Formula & Symmetry & System & Functional & Remark & Energy of formation [eV per atom] \\
\hline
RuAl3 & P63/mmc & - & PET-MAD-S 1.6 (machine-learned potential) & - & -0.62 \\
UCo₄Sn & F-43m, #216 & - & r2SCAN & - & 0.09 \\
ordered Sr₃Sn₀.₅Si₀.₅O & P4/mmm, #123 & - & LAK & doubtful: it includes the strain energy of another functional's geometry & -1.53 \\
Mg₃LiHg₂ & P4/mmm, #123 & - & OFR2 & - & -0.20 \\
In5SbS4Te5 & P3m1 & - & GAM & doubtful: it includes the strain energy of another functional's geometry & -0.08 \\
V₂Ir₃Hg & P4/mmm, #123 & - & vdW-DF3-opt1 & doubtful: it includes the strain energy of another functional's geometry & -0.27 \\
Cd₂InSbO₆ & R3, #146 & - & SevenNet-0+D3(BJ) (machine-learned potential) & - & -1.46 \\
Fe₂AlGe & Fmm2, #42 & spin-polarized, FM & PBEsol & - & -0.31 \\
InLiO₂ & P6₃/mmc, #194 & - & LDA & - & -1.87 \\
Pd6Ni2AgSn3 & C2/m & - & MACE-MPA-0 (machine-learned potential) & - & -0.34 \\
NbSe₂ (niobium(IV) selenide) & P6₃mc, #186 & - & MACE-MPA-0 (machine-learned potential) & doubtful: it includes the strain energy of another functional's geometry & -0.86 \\
MgAs2O6 & P-31m & - & PBEsol+D3(BJ) & doubtful: it includes the strain energy of another functional's geometry & -1.71 \\
FeRh₃Al₂ & P4/mmm, #123 & - & LDA & - & -0.70 \\
Ca2ScBiO6 & Fm-3m & - & PBEsol & - & -2.37 \\
Li₂NbVTe₄ & P-6m2, #187 & - & r2SCAN & - & -0.70 \\
BaPbTi2O6 & Pmm2 & - & PBEsol & - & -2.84 \\